Calculated properties

PBEsol+DMFT gives Zn2TiO4 [Fd-3m, no. 227] a calculated VBM–CBM gap of 4.19 eV. As measured, Zn2TiO4 (Fd-3m) has an optical gap of 3.44 eV (cubic inverse spinel, direct Tauc plot, phase assigned within multiphase powder, diffuse reflectance Tauc plot).
evGW0@r²SCAN predicts that Cs2YSbTe4 [P2/m] has a calculated VBM–CBM gap of 1.95 eV.